Simulation summary

HSE06 predicts that the (100) surface of Hf2Zr2CN (Cmmm) (7.5 Å film) has a work function Φ of 3.45 eV.